Computed values

r2SCAN with a full core hole predicts that the O atom (of those within 4 Å) whose 1s level changes most at an O vacancy (charge 0) in amorphous phase of In-Ga-Zn-O with 1:2:1 cation stoichiometry (remark: such values missed their lab check; a learned potential made the glass; some sites include a lasting rearrangement of the glass) has an O K-edge NEXAFS centroid position (528 to 548 eV, broadened by 1 eV, energy axis calibrated on the experimental ZnO peak, mean of 16 absorbing sites) of 538.62 eV, a centre of gravity of the oxygen K-edge X-ray absorption from 528 to 548 eV, with 1 eV broadening and the energy scale set by the measured ZnO peak, smallest of 16 site values of 538.01 eV, a center of gravity of the O K-edge absorption spectrum between 528 and 548 eV (broadened by 1 eV, calibrated against the measured peak of ZnO, highest of 16 sites) of 539.01 eV, a 1σ spread of the O K-edge absorption centroid over 16 sites of 0.26 eV, a centre of gravity of the oxygen K-edge absorption spectrum in the range 528–548 eV (broadened by 1 eV, calibrated to the experimental ZnO peak), mean for the 4 sites with 2 Ga and 1 Zn nearest neighbours of 538.83 eV and a centroid of the O K-edge X-ray absorption spectrum between 528 and 548 eV, broadened by 1 eV, aligned to the experimental peak of ZnO and averaged over the 4 sites where O is coordinated by 1 In, 1 Ga and 1 Zn of 538.60 eV.